According to HSE06 on r2SCAN geometries, an O atom (bonded to 3 Ga; 3.44 Å from the defect) at interstitial H (charge -1; as H on metal; nearest metals Ga at 1.7 Å, Ga at 2.0 Å, Ga at 2.2 Å, Ga at 2.7 Å and Ga at 2.9 Å) in amorphous Ga-Zn oxide (Ga:Zn = 5:1) (remark: such values missed their lab check; a learned potential made the glass; usually not the lowest form at this charge; the sign means little, as η is near 1) has a ¹⁷O C_Q of 5.69 MHz.